compound  symmetry  case  method  superconducting Tc at 0.05 holes/atom (r2SCAN) [K]  superconducting Tc from an anisotropic r2SCAN calculation at a hole concentration of 0.05 per atom [K]  electron-phonon coupling strength calculated with r2SCAN at a hole concentration of 0.05 per atom  r2SCAN logarithmically averaged phonon energy ħω_log at a doping of 0.05 holes per atom [meV]
RbZnP  P63/mmc  carriers: holes, per-atom: 0.05  r²SCAN  0.0  0.0  0.29  20.0
CaAlCH  R-3m, No. 166  carriers: holes, per-atom: 0.05  r²SCAN  0.2  0.2  0.30  39.1